* HgNbTe2 (space group P-6m2): r2SCAN+rVV10 theoretical band gap 0.00 eV
* BaAg2O2 (space group P-3m1): HSE06 theoretical band gap 0.52 eV